Simulation summary

Q: What does r2SCAN+rVV10 give for a surface Zr atom (bonded to 6 O and H; 1.3 Å below the adsorbate-free surface's top heavy atom) beside intact adsorbed SiH2I2 on hydroxylated m-ZrO2(-111) slab with 4.5 bridge-bonded OH per nm² of surface (adsorption density 0.75 nm⁻²) (remark: at best metastable, as a reacted form is lower; a bond of the surface opens)?
A: The shortest bond length Zr-O is 2.03 Å, the longest bond length Zr-O is 2.36 Å and the bond length Zr-H is 2.21 Å.